HSE06 run on interstitial O near the interface of amorphous Al2O3 on amorphous SiO2, 2.6 Å into the amorphous Al2O3 from interface 1, bonded to 1 Al + 1 Si at charge +1, bonded to 1 Al + 1 Si at charge -2 (remark: one site in one model; the defect moves or rebonds away from this site) finished: spin-only total magnetic moment of the supercell, charge state 0 = 0.00 μB, distance from the O atom to its nearest bonded neighbor, Si, in the 0 charge state = 1.599 Å, net atomic charge on the O atom from IAO population analysis, charge state 0 = -0.92 e
r2SCAN on HSE06 geometries run on HfZrO4 (Pc), Sr on Hf's site next to Ti on Hf's site, polar orthorhombic phase, Hf and Zr in alternate (001) planes, charge -1, spin 1/2, about C1 symmetry, nucleus: O with 1 O at 2.07 Å, 1 Hf at 2.08 Å, 1 Zr at 2.10 Å and 1 Sr at 2.33 Å, with the most spin (remark: this charge is never the stable one; in a test radical the isotropic part was over 25% off the all-electron value) finished: a_iso(¹⁷O) = -85.7 MHz, axial component of the ¹⁷O hyperfine tensor, (A∥ − A_iso)/2 = -90.4 MHz
r²SCAN run on Ti diffusion along the Σ19 (331)[1-10] symmetric tilt grain boundary in fcc Al (remark: this method missed its lab check) finished: ΔE for moving the solute from its most stable bulk Al site to the segregation site (negative = downhill) = -0.08 eV
PBEsol run on wurtzite GaN co-doped with Mg (16.7% of cation sites) and Sn (16.7% of cation sites), σ = 0, single SQS configuration, Ga₃₂Mg₈Sn₈N₄₈ (remark: not checked against measurements) finished: lattice constant a = 3.265 Å, lattice constant c = 5.284 Å
HISS run on 4H-silicon carbide (No. 186), hydrogen–vacancy defect pair (Hᵢ–Vac_C), k configuration on the C sublattice, M(q = +1) = 0 μ_B, M(q = 0) = 1 μ_B (remark: such barriers missed their lab check, and real ones can be far lower) finished: classical activation energy for electron capture at charge +1, from the CC diagram = 0.68 eV, electron capture barrier from Marcus theory (initial charge state +1) = 0.41 eV, activation barrier for capture of a hole at charge 0, Marcus model = 1.66 eV
r2SCAN+rVV10 run on aluminum and chlorine co-doped monoclinic ZrO₂ (P21/c) with cation-site and anion-site dopant fractions of 6.25% and 3.12% respectively, σ = 0, single SQS configuration, Zr₃₀Al₂O₆₂Cl₂ (remark: not checked against measurements) finished: shortest pseudocubic lattice parameter = 5.156 Å, intermediate pseudo-cubic cell parameter = 5.162 Å, largest of the three pseudocubic cell lengths = 5.391 Å
DD-PBE0 on HSE06 geometries run on HfO2 (Pca21), C on O's site next to Si on Hf's site, charge -1, spin 1/2, on the O site with 4 Hf at a mean 2.18 Å, about C1 symmetry, nucleus: Hf with 6 O at 2.05 to 2.29 Å and 1 C at 2.42 Å, 2.42 Å from the atom with the most spin (remark: this charge is never the stable one; the electron may be partly the host's own) finished: spin density integrated over the atom's Voronoi cell = 0.008 electrons
binary-encounter-Bethe (BEB) theory on G0W0 levels//ωB97X-D3(BJ) run on gaseous Ru(EtCp)(dmpd), name: (2,4-dimethylpentadienyl)(ethylcyclopentadienyl)ruthenium (DER) (remark: not checked against measurements) finished: maximum total EI cross section = 45.4 Å², energy of the electron-impact ionisation cross-section maximum = 70 eV
HSE06 ΔSCF run on amorphous ZrO2 on amorphous Al2O3, O atom (bonded to 3 Zr at 2.00 to 2.21 Å; 4.8 Å from the defect's centre; 2.4 Å into the amorphous ZrO2 from the interface) at interstitial H (charge -1; 4.0 Å into the amorphous ZrO2 from the interface) in a stack (remark: atoms' shifts narrowly missed their lab check; one small model of the interface; includes a wider rearrangement of the stack) finished: O 1s CLS vs. the same atom with the defect absent = -0.52 eV
r2SCAN+rVV10 with HSE06 band edges run on monoclinic BiSbTe₃ (No. 10), titanium dopant on an antimony site (Ti_Sb), ordered alloy, chemical potentials referenced to the elemental phases (remark: an unsure finite-size correction; not checked against measurements) finished: formation energy (EF = Eg/2) = -1.44 eV, preferred defect charge q with the electron chemical potential at mid-gap = 1 e
harmonic transition-state theory on rev-vdW-DF2 run on the reaction TiCpCl3* → TiCl3* + (Cp)* on Si/Ti-terminated C54-TiSi2(131) (axes a < b < c) (remark: this method missed its lab check on barriers; it probably has a faster way to split; DFT didn't follow the whole path) finished: base-10 logarithm of the forward reaction rate constant in s⁻¹ at 200 °C = 1.9, base-10 logarithm of the forward reaction rate constant in s⁻¹ at 300 °C = 3.9, base-10 logarithm of the forward reaction rate constant in s⁻¹ at 400 °C = 5.3, log10 kb (s⁻¹ per site, unit coverages) at 300 °C = -10.3, log10 of the reactive sticking probability at 300 °C = 0.0
r²SCAN run on amorphous indium zinc oxide with an atomic In:Zn ratio of 2:1, In atom (bonded to 5 O; 3.52 Å from the defect) at an O vacancy holding one H (charge -1; as H on metal; the missing O was bonded to 3 In; nearest metals In at 1.8 Å, In at 2.0 Å, In at 3.0 Å, In at 3.5 Å and Zn at 3.5 Å) (remark: such values missed their lab check, which had only other elements; a learned potential made the glass; it may ionize in a larger cell; metals trap two of the electrons, and in HSE06 such forms are almost never as stable as charge +1; includes a lasting rearrangement of the glass) finished: ¹¹⁵In NMR quadrupolar coupling parameter C_Q = -184 MHz, electric-field-gradient (EFG) asymmetry η = 0.21
rev-vdW-DF2//r2SCAN+rVV10 run on (100) HfF₄, ligand transfer F* + AlCl(CH3)2 → Cl* + AlF(CH3)2, which hands Cl to a top Hf atom (originally bonded to 6 F), 1.52 nm^2 surface supercell (remark: r2SCAN+rVV10 missed its lab check on barriers; a higher saddle may lie on the way; a lower path may exist; a more strongly bound state lies off this path) finished: max_(i<j) (Ej − Ei) along the reaction path, including desorption = 1.46 eV
LAK on r2SCAN geometries run on amorphous gallium zinc oxide with an atomic Ga:Zn ratio of 1:5, O atom (bonded to 1 Ga and 3 Zn; 3.75 Å from the defect) at interstitial H (charge -1; as a hydroxyl; nearest metals Zn at 2.3 Å, Zn at 2.3 Å, Zn at 2.4 Å, Zn at 2.4 Å and Zn at 2.5 Å) (remark: such values missed their lab check; a learned potential made the glass; it may ionize in a larger cell; metals trap two of the electrons, and in HSE06 such forms are almost never as stable as charge +1; includes a lasting rearrangement of the glass) finished: C_Q (e²qQ/h) of ¹⁷O = 2.56 MHz
HSE06 run on monoclinic gallium(III) oxide, vacancy–lithium defect pair (Vac_O–Li_Ga), charge +2, spin 1, on the Ga site with 4 O at a mean 1.84 Å and the O site with 3 Ga at a mean 1.91 Å, about Cs symmetry, nucleus: Ga with 4 O at 1.82 to 1.86 Å, 3.3 Å from the atom with the most spin (remark: the isotropic part lacks core polarization) finished: principal value of A(⁶⁹Ga) closest to zero = -19.6 MHz, middle principal value of A(⁶⁹Ga) by magnitude = -20.8 MHz, ⁶⁹Ga A-tensor eigenvalue of largest magnitude = -20.9 MHz
r²SCAN run on amorphous Ga-Zn oxide (Ga:Zn = 2:1), Zn atom (bonded to 4 O at 1.86 to 2.04 Å), defect-free, quenched sample 6 (remark: such values missed their lab check; a learned potential made the glass) finished: ⁶⁷Zn quadrupole coupling constant (C_Q) = 23.2 MHz, electric-field-gradient (EFG) asymmetry η = 0.79
HSE06 run on a-HfO₂/a-SiO₂ interface with a nearby oxygen vacancy, 1.4 Å into the amorphous SiO2 from interface 2, total charge +1, reaction: H in the O vacancy → the vacancy + H on a nearby anion (remark: one path at one site in one model; an end point may not be fully relaxed; may include a change elsewhere in the stack; the reactants have a lower arrangement; not checked against measurements) finished: ΔE_rxn = 0.87 eV
HSE06 run on cubic calcium fluoride, oxygen dopant on a fluorine site (O_F), total magnetic moment 0 μB for q = +1 and 1 μB for q = 0 (remark: a lower electronic state was found; such values missed their lab check) finished: ΔE_rel at q = +1, initial geometry q = 0 = 3.32 eV, ΔE_rel at q = 0, initial geometry q = +1 = 5.66 eV
r²SCAN run on amorphous indium gallium oxide with an atomic In:Ga ratio of 1:5, O atom (bonded to 3 Ga at 1.87 to 2.00 Å), no defects, quench #3 (remark: such values missed their lab check; a learned potential made the glass) finished: C_Q (e²qQ/h) of ¹⁷O = 5.17 MHz, electric-field-gradient (EFG) asymmetry η = 0.38
HSE06 run on wurtzite AlN (P63mc), C on Al's site, net spin 1 μB at charge -2 and 0 μB at charge -3, in a metastable form at charge -2 (remark: one charge is never the lowest (negative U)) finished: mass-weighted lattice relaxation ΔQ between the -2 and -3 charge states = 1.44 amu^½ Å, maximum displacement of any atom between the q = -2 and q = -3 geometries = 0.15 Å
optB86b-vdW run on a 6-layer stack of BN in Ab Ca Ab Bc Ab Bc stacking, sites lettered from the bottom, anions in capitals (remark: not checked against measurements) finished: site-averaged electrostatic potential difference φ_2 − φ_1 (layers indexed bottom to top) = -112.7 mV, site-averaged electrostatic potential difference φ_3 − φ_2 (layers indexed bottom to top) = 141.8 mV, site-averaged electrostatic potential difference φ_4 − φ_3 (layers indexed bottom to top) = 140.1 mV, site-averaged electrostatic potential difference φ_5 − φ_4 (layers indexed bottom to top) = -135.5 mV, site-averaged electrostatic potential difference φ_6 − φ_5 (layers indexed bottom to top) = 112.5 mV
r2SCAN+rVV10 run on layered hexagonal (held flat) AlN with B on 4.17% of the cation sites and La on 4.17% of the cation sites, stress-free, one quasi-random Al44B2La2N48 cell finished: V/N_cation = 20.28 Å3, axial ratio = 1.280
rev-vdW-DF2 run on saddle-point configuration for an inward N hop at the Al-terminated NiAl(100) surface, most weakly bound N adatom at a coverage of 4.5 atoms/nm² (3 per cell), the rest remaining adsorbed, between its most stable surface site and its most stable subsurface site within 2.15 Å of the surface finished: vertical position of N above the clean surface's outermost atoms = -0.55 Å, shortest d(N–Al) = 1.84 Å, shortest d(N–Ni) = 1.98 Å, nearest-neighbor N–N distance between this atom and the rest of the layer = 3.06 Å, QTAIM charge of N = -1.96 e
r2SCAN+rVV10 + transition-state theory with a kT/h prefactor run on germanium dangling bond with three silicon neighbors near the interface between SiO₂ and relaxed Si₀.₇₅Ge₀.₂₅(001), 0.5 Å into the Si0.75Ge0.25 from interface 2, total charge 0, reaction: Ge• + HF → Ge-F + H (remark: one path at one site in one model; the released atom ends up bonded, not free; the products have a lower arrangement; not checked against measurements) finished: log10 of the backward rate constant in s⁻¹, including ZPE correction, at 125 °C = -2.6, log10 of the backward rate constant in s⁻¹, including ZPE correction, at 400 °C = 4.0
transition-state theory on r2SCAN+rVV10 with PBEsol's prefactor run on gold adatom on tungsten (211) (remark: this method missed its lab check on barriers; the program warned about an electronic state; the slab's magnetism may be an artefact) finished: adatom hop rate per path along the easy diffusion direction at 25 °C = 3.7e+06 s⁻¹, adatom hop rate per path along the easy diffusion direction at 100 °C = 4.2e+07 s⁻¹, adatom hop rate per path along the easy diffusion direction at 250 °C = 6.7e+08 s⁻¹, adatom hop rate per path along the easy diffusion direction at 400 °C = 3.1e+09 s⁻¹
r2SCAN molecular dynamics run on p(2×2)-reconstructed clean Si(100) with buckled dimers, one impact of a neutral 75 eV Ar atom, normal incidence, impact parameters 1.79 Å to top-layer Si and 0.84 Å to Si at depth 1.4 Å, slab at 0 K, depth measured from the topmost host atom, positive inward (remark: one trajectory, not a mean) finished: instantaneous slab kinetic energy (t = 545.9 fs) = 13.19 eV
HSE06 run on rutile germania, gold dopant on a germanium site (Au_Ge) (remark: this charge state isn't settled) finished: nearest-neighbour Au–O distance, charge state +1 = 1.95 Å, Au displacement from the ideal lattice site, charge state +1 = 0.00 Å, nearest-neighbour Au–O distance, charge state 0 = 1.96 Å, Au displacement from the ideal lattice site, charge state 0 = 0.00 Å, nearest-neighbour Au–O distance, charge state -1 = 2.06 Å, Au displacement from the ideal lattice site, charge state -1 = 0.00 Å
HSE06 on r2SCAN geometries run on amorphous In-Ga-Zn oxide (In:Ga:Zn = 3:1:1), Ga atom (bonded to 4 O; 3.60 Å from the defect) at an O vacancy (charge 0; the missing O was bonded to 2 In and 1 Ga; nearest metals In at 1.6 Å, Ga at 1.7 Å, In at 2.2 Å, In at 3.1 Å and Zn at 3.5 Å) (remark: such values missed their lab check; a learned potential made the glass) finished: ⁷¹Ga NMR quadrupolar coupling parameter C_Q = 17.5 MHz
r²SCAN run on rutile tin dioxide, nitrogen–indium defect pair (N_O–In_Sn), charge +3, C1 symmetry, local vibrational mode: the highest of 2 found about its light atoms (remark: its lab check passed, but had no case like this) finished: harmonic wavenumber shift Δν for ¹⁵N-for-¹⁴N substitution at the defect's nitrogen atom = -19.4 cm^-1, harmonic isotopic shift on replacing ¹⁶O with ¹⁸O at a site 1.35 Å from the defect's N = -20.0 cm^-1
rev-vdW-DF2 run on CCHCHC adsorbed on Rh(211) already carrying 5.6 O adatoms per square nanometre, cell cross-section 1.07 nm^2 (remark: this method missed its lab check on clean surfaces; the layer rearranges into a higher form than its reference, and a lower one may exist; the search may have missed a lower arrangement of the layer) finished: ΔE_form (ref. CH₄(g) and H₂(g)) = 4.41 eV, change in adsorption energy relative to the clean surface (positive = weaker binding) = 0.72 eV
r²SCAN run on germanium (Ge) (No. 227), ordered alloy with Zn substituting for 1 of 16 Ge atoms, Ge₁₅Zn (F-43m), uncharged cell, stretched in the [111] direction with all other strains free to relax finished: true stress at 1% tensile strain = 1.16 GPa, true stress at 2.5% tensile strain = 2.72 GPa, true stress at 5% tensile strain = 5.14 GPa, true stress at 7.5% tensile strain = 7.56 GPa, true stress at 10% tensile strain = 9.85 GPa, true stress at 12.5% tensile strain = 11.7 GPa
ωB97M-V/SMD//B3LYP-D4 with 12 explicit outer waters plus a DLPNO-CCSD(T) correction found without them run on solution equilibrium [WO₄]^2- + C₂H₆O₂ <=> [WO₃(C₂H₄O₂)(H₂O)]^2- with water as the solvent, ligand, in any protonation state: ethylene glycol (remark: not checked against measurements, and ωB97M-V/SMD's mean absolute error on binding constants is 2.5 log units) finished: common logarithm of the reaction equilibrium constant at 25 °C = -1.7